Calculated properties

formula	system	method	remark	result
missing O atom near the interface of amorphous Al2O3 with amorphous InGa3Zn2O8	interface 1, depth 2.4 Å into a-InGa3Zn2O8, CN(Ga) = 2, CN(Zn) = 2	HSE06	one site in one model; one charge is only metastable; the glass itself may hold the carrier; includes a wider rearrangement of the stack; not converged with the cell's size; a lower structure may be missing; this method missed its lab check	thermodynamic transition level ε(+2/+1) relative to the valence band maximum of amorphous InGa3Zn2O8 2.89 eV; depth of the (+2/+1) defect level below the conduction band edge of amorphous InGa3Zn2O8 -0.03 eV; thermodynamic transition level ε(+2/+1) relative to the valence band maximum of amorphous Al2O3 2.65 eV; depth of the (+2/+1) defect level below the conduction band edge of amorphous Al2O3 2.79 eV
missing O atom near the interface of amorphous HfO2 with amorphous InGa3Zn2O8	depth in a-InGa3Zn2O8 = 0.7 Å, relative to interface 1	HISS	one site in one model; the glass itself may hold the carrier; a nearby site is lower; a lower state of another sort isn't counted; a lower structure may be missing; the same calculation in HSE06 missed its lab check	thermodynamic transition level ε(+2/0) relative to the valence band maximum of amorphous InGa3Zn2O8 3.67 eV